First-principles data

HSE06 hybrid DFT gives a trigonal RbMgRhCl6(11-20) slab in P312, No. 149 (film 9.4 angstroms in thickness) a calculated smallest direct gap of 2.559 eV.
DFT-LDA gives a monoclinic TlHfS2F(010) slab in P2_1/m, No. 11 (film 12.7 angstroms in thickness) a calculated smallest direct gap of 1.239 eV.
HSE06 hybrid DFT predicts that a cubic NaBaHgBi(110) slab in F-43m, No. 216 (film 11.3 angstroms in thickness) has a calculated smallest direct gap of 1.196 eV.
HSE06 hybrid DFT gives a trigonal ordered In0.5Al0.5P0.25As0.75(11-20) slab in P3m1, No. 156 (film 4.1 angstroms in thickness) a calculated smallest direct gap of 2.718 eV.
HSE06@PBE predicts that the (010) surface of InGaAl2P2Sb2 in Cm (8.3 Å film) has a calculated smallest direct gap of 1.645 eV.
HSE06 hybrid DFT gives an orthorhombic Li2O(010) slab in Pnma, No. 62 (film 4.6 angstroms in thickness) a calculated smallest direct gap of 3.700 eV.
HISS gives orthorhombic ordered In0.5Al0.5S in Ima2, No. 46 a calculated smallest direct gap of 2.357 eV and a hole mass (harmonic mean over directions) of 0.583 m_e.
r2SCAN meta-GGA predicts that tetragonal MgB2S4 in I4/m, No. 87 has a calculated smallest direct gap of 2.663 eV.